Calculated properties

AlN (aluminum nitride), Li<sub>Al</sub>–Si<sub>Al</sub> center, charge 0, spin 1/2, about C1 symmetry, nucleus: N with 3 Al at 1.88 to 1.89 Å and 1 Li at 2.36 Å, with the most spin
functional: r2SCAN on HSE06 geometries
¹⁴N nuclear quadrupole coupling constant: 4.87 MHz
spin density integrated over the atom's Voronoi cell: 0.679 electrons